Formula, System, Theory, Remark, Result
the gas-phase dissociative ionization e⁻ + HfCp(OH)2 → Hf(OH)2 + Cp⁺ + 2 e⁻, -, CCSD(T)//ωB97X-D3(BJ), not checked against measurements, 0 K thermochemical threshold energy 12.51 eV
aluminum nitride, "beryllium–beryllium complex (Be_Al–Be_Al), charge -1, spin 1/2, about Cs symmetry, nucleus: N with 1 Be at 1.84 Å and 3 Al at 1.86 Å, 2.75 Å from the atom with the most spin", HSE06 hybrid DFT, -, site-projected net spin of p character (PAW sphere) 0.048 electrons
"Ge(110), with one H on each top Ge atom", "etch step (*Ge)(*GeH)2Ge• + CH2F2(g) → (*Ge)(*GeH)2GeF + CH2F(g) (the dangling bond taking F from CH2F2), 1.36 nm² cell", rev-vdW-DF2//r²SCAN+rVV10, r2SCAN+rVV10 missed its lab check on barriers; semilocal DFT tends to lower or remove radicals' barriers, "energy barrier from the adsorbed reactants to the transition state 1.07 eV; saddle-point energy relative to the separated-reactant asymptote 0.90 eV; reverse barrier height measured from the adsorbed product state 0.55 eV; maximum energy increase from any state to any later state along the reaction path, counting desorption 1.07 eV"
amorphous phase of In-Ga-Zn-O with 2:1:3 cation stoichiometry, "Zn atom (bonded to 4 O; to 5 O without the defect; 2.49 Å from the defect) at an O vacancy holding one H (charge +1; as H on metal; the missing O was bonded to 2 In, 1 Ga and 1 Zn; nearest metals Ga at 1.7 Å, In at 2.2 Å, In at 2.5 Å, Zn at 2.5 Å and Ga at 3.2 Å)", HSE06 on r²SCAN geometries, such values missed their lab check; a learned potential made the glass, ⁶⁷Zn quadrupolar coupling constant C_Q 23.1 MHz